Q: What does r2SCAN+rVV10 with HSE06 band edges give for Te_Sn in Sn2TeS3 (space group C2/m) (site 4g at 0 0.25 0, in the growth that favours it most) (remark: further charges may be stable)?
A: The formation energy with Fermi level in mid gap is 0.59 eV.

Q: What does r2SCAN+rVV10 with HSE06 band edges give for Hg vacancy in Hg3BeTe4 (space group I-42m) (site 2a at 0 0 0, in the growth that favours it most)?
A: The formation energy with Fermi level in mid gap is 0.60 eV.

Task: estimate the r2SCAN+rVV10 with HSE06 band edges result for H_i in Y2Te3 (space group R-3m) (in the growth that favours it most).
Answer: formation energy with Fermi level in mid gap 1.58 eV

Q: What does r2SCAN with HSE06 band edges give for Mg_Al in GaAl3P4 (space group P-43m) (in the growth that favours it most) (remark: further charges may be stable)?
A: The formation energy with Fermi level in mid gap is 0.71 eV.

Task: estimate the r2SCAN with HSE06 band edges result for O_i in Sr2ZnPdO5 (space group Cmc2_1) (in equilibrium with the phases into which the crystal would decompose) (remark: further charges may be stable).
Answer: formation energy with Fermi level in mid gap 1.18 eV

Q: What does r2SCAN+rVV10 with HSE06 band edges give for O vacancy in Ba4Bi2O (space group I4mm) (in the growth that favours it most) (remark: further charges may be stable)?
A: The formation energy with Fermi level in mid gap is -0.37 eV.

Q: What does r2SCAN with HSE06 band edges give for Pr on Bi's site in BaBi2B4O10 (space group P21/c) (site 4e at 0.48 0.18 0.62, in the growth that favours it most) (remark: further charges may be stable)?
A: The formation energy with Fermi level in mid gap is 0.47 eV.

Task: estimate the r2SCAN+rVV10 with HSE06 band edges result for Br_Se in TeSe (space group P1) (site 1a at 0.5 0.23 0.68, in the growth that favours it most) (remark: further charges may be stable).
Answer: formation energy with Fermi level in mid gap 1.19 eV